Simulation summary

formula, symmetry, system, theory, remark, result
delafossite PdCoO2, R-3m, -, GGA-PBEsol, -, D(E) averaged from about 0.4 eV below to about 0.4 eV above EF 0.301 states/eV per atom
1T-TaS2, -, -, optB88-vdW, -, D(E) averaged from about 0.4 eV below to about 0.4 eV above EF 0.462 states/eV per atom
Ba3In2Ge4, C2/m, "Sb substituting for Ge (next to 3 In), 1 in 12", r²SCAN, -, D(E) averaged from about 0.4 eV below to about 0.4 eV above EF 0.231 states/eV per atom
cubic AuIn2, Fm-3m, "Be_In, 1 in 16", r²SCAN, doubtful, D(E) averaged from about 0.4 eV below to about 0.4 eV above EF 0.289 states/eV per atom
cubic ordered Hf0.5Ti0.5Zn, Fm-3m, "V_Hf^{0}, 32-atom cell", GGA-PBEsol, -, D(E) averaged from about 0.4 eV below to about 0.4 eV above EF 0.799 states/eV per atom
cubic NbCo4Au, F-43m, "Au_Nb^{0}, 24-atom cell", r2SCAN+rVV10, -, D(E) averaged from about 0.4 eV below to about 0.4 eV above EF 0.872 states/eV per atom; spin polarization around the Fermi energy -53.32 %; net spin magnetisation per cell 26.25 Bohr magnetons; maximum local spin moment 1.889 Bohr magnetons
trigonal Ta5VCN5, P3m1, -, r2SCAN+rVV10+SOC, -, D(E) averaged from about 0.4 eV below to about 0.4 eV above EF 0.283 states/eV per atom
monoclinic W2MoN3, C2, -, r2SCAN+SOC, -, D(E) averaged from about 0.4 eV below to about 0.4 eV above EF 0.536 states/eV per atom
triclinic GaAl2N2As, P1, -, SCAN, -, D(E) averaged from about 0.4 eV below to about 0.4 eV above EF 0.055 states/eV per atom
monoclinic Fe2Co3Pt2Ni, C2, -, r²SCAN, -, D(E) averaged from about 0.4 eV below to about 0.4 eV above EF 0.749 states/eV per atom; spin polarization around the Fermi energy -66.19 %; maximum local spin moment 3.079 Bohr magnetons
orthorhombic Cu2CdSnSe2Te2, Fmm2, "Zn_Cu, 1 in 8", r²SCAN, -, D(E) averaged from about 0.4 eV below to about 0.4 eV above EF 0.211 states/eV per atom
B2 CoFe, Pm-3m, "Sc_Co, 6.25% Sc", vdW-DF2, -, D(E) averaged from about 0.4 eV below to about 0.4 eV above EF 0.973 states/eV per atom; spin polarization around the Fermi energy -66.48 %; net spin magnetisation per cell 67.21 Bohr magnetons; maximum local spin moment 2.719 Bohr magnetons
monoclinic Ti2AsPSe8, C2/m, -, rev-vdW-DF2, -, D(E) averaged from about 0.4 eV below to about 0.4 eV above EF 0.426 states/eV per atom; mixing energy relative to TiAsSe4 and TiPSe4 in the P2/m structure 2.259 meV per atom
Fe11Si5, Pm-3m, "Ge substituting for Si (site 2 of 3), 1 in 10", GGA-PBEsol, -, D(E) averaged from about 0.4 eV below to about 0.4 eV above EF 0.792 states/eV per atom; net spin magnetisation per cell 24.46 Bohr magnetons; maximum local spin moment 2.580 Bohr magnetons
tetragonal Ba7BiSb2O2, I4/mmm, "V_Ba^{0} (site 2 of 3), 24-atom cell", r2SCAN+SOC, -, D(E) averaged from about 0.4 eV below to about 0.4 eV above EF 0.019 states/eV per atom
Sc4RuInGa2, R-3m, -, HSEsol, -, D(E) averaged from about 0.4 eV below to about 0.4 eV above EF 0.295 states/eV per atom
rhombohedral SrTa3O6, R3m, -, optB88-vdW, -, D(E) averaged from about 0.4 eV below to about 0.4 eV above EF 0.416 states/eV per atom
B2 MnPd, -, "Ag_Mn, 6.25% Ag", GGA-PBEsol, not the ground state, D(E) averaged from about 0.4 eV below to about 0.4 eV above EF 0.540 states/eV per atom; spin polarization around the Fermi energy -41.96 %; net spin magnetisation per cell 66.29 Bohr magnetons; maximum local spin moment 3.991 Bohr magnetons
tetragonal Ti4Mo5, I4/mmm, -, rMS-RPBEl, -, D(E) averaged from about 0.4 eV below to about 0.4 eV above EF 1.116 states/eV per atom
ZrCuSn, P31m, "neutral Cu-on-Sn antisite (3-fold site), 27-atom cell", HSE03, -, D(E) averaged from about 0.4 eV below to about 0.4 eV above EF 0.398 states/eV per atom
Pd3Te8, R-3, "neutral Pd-on-Te antisite (4-fold site), 33-atom cell", r²SCAN, -, D(E) averaged from about 0.4 eV below to about 0.4 eV above EF 0.530 states/eV per atom
orthorhombic Sr2Au4AgGa3, C222, "Ag_Au^{0} (site 1 of 3), 30-atom cell", HSE03, -, D(E) averaged from about 0.4 eV below to about 0.4 eV above EF 0.380 states/eV per atom
tetragonal TiRu3Al2, P4/mmm, "Ti_Al^{0}, 24-atom cell", optB88-vdW, -, D(E) averaged from about 0.4 eV below to about 0.4 eV above EF 0.569 states/eV per atom
GeSi11C2, Cm, "B substituting for C (site 1 of 2), 1 in 6", r²SCAN, -, D(E) averaged from about 0.4 eV below to about 0.4 eV above EF 0.090 states/eV per atom